{"compound": "bixbyite In2O3", "space_group": "Ia-3", "system": "Mg-F pair (MgIn–FO), charge +1, spin 1/2, on the In site with 6 O at a mean 2.18 Å, about C1 symmetry, nucleus: In with 6 O at 2.13 to 2.30 Å, 4.83 Å from the atom with the most spin", "method": "PBEsol on HSE06 geometries", "remark": "the isotropic part lacks core polarization", "isotropic hyperfine coupling constant a_iso for ¹¹⁵In [MHz]": -60.0, "¹¹⁵In anisotropic HF coupling A_aniso (A∥ = A_iso + 2A_aniso) [MHz]": 2.40}
{"compound": "ZnGaInO4", "space_group": "P2/m", "system": "O-Hf pair (O_i–Hf_In), Ga and Zn ordered in rows, charge 0, spin 1/2, on the In site with 6 O at a mean 2.19 Å, about Cs symmetry, nucleus: In with 6 O at 2.09 to 2.25 Å, 4.45 Å from the atom with the most spin, mean of 2 alike", "method": "PBEsol on HSE06 geometries", "remark": "this charge is never the stable one; the isotropic part lacks core polarization", "isotropic hyperfine coupling constant a_iso for ¹¹⁵In [MHz]": 31.7, "¹¹⁵In anisotropic HF coupling A_aniso (A∥ = A_iso + 2A_aniso) [MHz]": 2.63}